First-principles data

## reaction Ni(CH2CHCH2)(Cp)* → Ni(Cp)* + CH2CHCH2* on Ni/Si-terminated NiSi(111) precovered with 4.3 I per nm², surface cell area 1.16 nm²
rev-vdW-DF2 results
remark: this method missed its lab check on clean surfaces' barriers; the layer rearranges into a higher form than its reference, and a lower one may exist; any barrier to entering the layer is left out
transition-state energy relative to the gas-phase reactant: 0.28 eV